PBEsol gives Co₃Fe in C2/m ((001) in-plane biaxial strain of +2.4%, no out-of-plane cell relaxation) a calculated energy band gap of 0.00 eV. Measurements on unstrained Sn (α, Fd-3m) find a band gap of 0.0 eV (0 K). r2SCAN gives alpha-tin in Fd-3m (uniaxial strain ε = +3% along [111]) a calculated energy band gap of 0.00 eV.